Computed values

Within r²SCAN, trigonal SrSn2 in P-3m1 is found to have an enthalpy of formation of -0.59 eV atom⁻¹.

monoclinic Ba3Sb2P4 in P2_1 was studied in r²SCAN, where its enthalpy of formation equals -0.93 eV atom⁻¹.

monoclinic Na3LuBr6 in C2/m (no spin) was studied in r²SCAN+rVV10, where its enthalpy of formation equals -1.88 eV atom⁻¹.

tetragonal Fe8GaGe in P4/m was studied in r²SCAN, where its enthalpy of formation equals -0.02 eV atom⁻¹.